r2SCAN predicts that a neutral molybdenum vacancy (V_Mo) in MoPt3Ni3 (space group P63/m, hexagonal) (28-site supercell) has an electronic density of states near the Fermi level (within about 0.4 eV) of 1.231 states/eV per atom.

HSE06 predicts that a neutral aluminum-on-platinum antisite (Al_Pt) in Ir3PtAl4 (space group P4/mmm, tetragonal) (relative to the pure elements, supercell of 32 atoms) (remark: doubtful: it includes the strain energy of another functional's geometry) has a formation energy of 2.6 eV.

r²SCAN+D3(BJ) gives Po2Bi2Se (space group C2/m, monoclinic) an a-axis lattice constant of 7.566 angstrom, a unit-cell parameter b of 4.369 angstrom, a lattice parameter c of 10.61 angstrom, a volumetric mass density of 8.915 g/cc, a ⟨d_NN⟩ of 3.110 angstrom and a Bi–neighbour distance averaged over the 6 closest atoms of 3.112 angstrom.

HISS gives LaCu2P2 (space group I4/mmm, tetragonal) a calculated energy gap of 0.0 eV.

optPBE-vdW gives a hafnium-on-zirconium substitution (Hf_Zr) (site 1 of 2) in ordered Zr0.6Ti0.4N (space group C2/m, monoclinic) (on 1 of 15 sublattice sites) an electronic density of states near the Fermi level (within about 0.4 eV) of 0.391 states/eV per atom.

PBEsol predicts that C15 TiCo2 (space group Fd-3m) has a calculated energy gap of 0.0 eV.

PBEsol gives the (001) surface of WNiSi (space group Pnma) (6.9 Å film) a workfunction of 4.5 eV.

LDA gives Pb substituting for Ba in BaLa2ZnO5 (space group I4/mcm) (1 in 4) (remark: doubtful: it includes the strain energy of another functional's geometry) a substitution energy E_sub of 4.3 eV.

HSE06 predicts that a neutral titanium-on-nickel antisite (Ti_Ni) in Ti2PtNiCu2Al2 (space group P-4m2, tetragonal) (32-site supercell) has an electronic density of states near the Fermi level (within about 0.4 eV) of 0.344 states/eV per atom, an electron spin polarization in an energy window around E_F of -9.36 %, a net spin magnetic moment per cell of 4.042 μB and a maximum atom-resolved spin moment of 1.361 μB.

r²SCAN+rVV10 gives In2BiSb3 (space group P-6m2) a mean atomic volume of 28 Å3/atom.

PBEsol gives ZrPbO4 (space group I41md, tetragonal) a frequency of the lowest Γ-point optical mode (negative values denote imaginary frequencies) of 42.52 cm-1.

HSE06 gives ordered RbLiSe0.5Te0.5 (space group P4mm, tetragonal) a calculated energy gap of 3.2 eV.

HSE06 gives a (11-20) slab of Mo3Ru5 (space group P-6m2, hexagonal) (film 5.5 angstroms in thickness) a calculated energy gap of 0.0 eV.

r2SCAN predicts that a zinc-on-nickel substitution (Zn_Ni) (site 1 of 5) in Fe5Pt4Ni7 (space group Pmmm, orthorhombic) (with 7.14% zinc) has an electronic density of states near the Fermi level (within about 0.4 eV) of 0.625 states/eV per atom, an electron spin polarization in an energy window around E_F of -60.64 %, a net spin magnetic moment per cell of 44.81 μB and a maximum atom-resolved spin moment of 3.358 μB.

r²SCAN+D3(BJ) gives a neutral sulfur-on-tellurium antisite (S_Te) in Hf3S5Te (space group P31m, trigonal) (relative to the pure elements, supercell of 54 atoms) a formation energy of -1.4 eV.

optB86b-vdW gives TaMo3S6Se2 (space group P-6m2, hexagonal) an electronic density of states near the Fermi level (within about 0.4 eV) of 0.211 states/eV per atom.

HSE06 predicts that a selenium-on-phosphorus substitution (Se_P) (site 3 of 3) in Al7N4P3 (space group Cm, monoclinic) (on 1 of 6 sublattice sites) has a calculated maximum gap around the Fermi energy of 0.798 eV and a calculated energy gap between occupied and unoccupied states of 0.000 eV.

r²SCAN+rVV10 predicts that a neutral silver interstitial (Ag_i) in PdAg8 (space group I4/mmm, tetragonal) (Pd-rich case, periodic cell with 27 atoms) (remark: doubtful: the cell, or its vacuum, may be too small for this result) has a formation energy of 5.0 eV.

r2SCAN gives In4As3PS8Se8 (space group C2, monoclinic) a m_e* of 0.83 m_0.

HISS predicts that a (0 1 0) slab of strontium tungsten oxide (space group Cmc21, orthorhombic) (film 14.5 angstroms in thickness) has a calculated energy gap of 4.5 eV.

r²SCAN+D3(BJ)-ATM predicts that a (11-20) slab of ordered Sc0.25In0.5Al0.25N (space group R3m, rhombohedral) (film 7.9 angstroms in thickness) has a calculated energy gap of 0.0 eV.

r2SCAN gives B2 PtAl (space group Pm-3m) a 193 nm extinction coefficient of 1.518.

PBEsol gives a molybdenum-on-tantalum substitution (Mo_Ta) (next to 12 Co and 4 Ta) in ordered Ta0.75Nb0.25Co2 (space group P-4m2, tetragonal) (on 1 of 6 sublattice sites) a substitution energy E_sub of 0.7 eV.

HISS gives a (1 1 0) slab of ScRhCuAl (space group F-43m, cubic) (film 13.1 angstroms in thickness) an electronic density of states near the Fermi level (within about 0.2 eV) of 0.457 states/eV per atom.

PBEsol gives a (0 1 0) slab of Rh2CoCu2Al5 (space group Amm2, orthorhombic) (film 4.2 angstroms in thickness) a workfunction of 4.8 eV.

r2SCAN gives a (11-20) slab of ordered Ga0.25Al0.75As0.25Sb0.75 (space group P3m1, trigonal) (film 4.3 angstroms in thickness) a surface formation energy of 0.5 J/m^2.

PBEsol predicts that the (11-20) surface of Rb2MgFeH6 (space group P-3m1) (9.0 Å film) has a CBM depth below vacuum of 2.0 eV.

HSE06 gives the (100) surface of NbIr2Cu (space group I4/mmm) (3.9 Å film) an electronic density of states near the Fermi level (within about 0.2 eV) of 0.681 states/eV per atom.

revTPSS gives Pt12GaPbAl2 (space group I4/mmm) an electronic density of states near the Fermi level (within about 0.4 eV) of 0.529 states/eV per atom and an energy relative to the composition-weighted average of Pt6PbAl and Pt6GaAl in their P4/mmm forms of 11.33 meV/atom.

HSEsol gives a (1 1 1) slab of RhNi3 (space group Pm-3m, cubic) (film 4.1 angstroms in thickness) (remark: doubtful: the run may have ended in a false, metastable or unconverged electronic or spin state) a total magnetic moment per atom of 1.0 Bohr magnetons per atom.

r²SCAN+D3(BJ)-ATM gives a neutral cadmium vacancy (V_Cd) (site 3 of 3) in ordered Cd0.75Zn0.25Se0.5Te0.5 (space group Pm, monoclinic) (32-site supercell) (remark: doubtful: the moment doesn't fit the electron count, so bands are partly filled on this k-mesh) a calculated maximum gap around the Fermi energy of 0.843 eV and a calculated energy gap between occupied and unoccupied states of 0.000 eV.

TASK gives a (11-20) slab of Ta2Nb2CN3 (space group P-3m1, trigonal) (film 4.6 angstroms in thickness) a workfunction of 3.5 eV.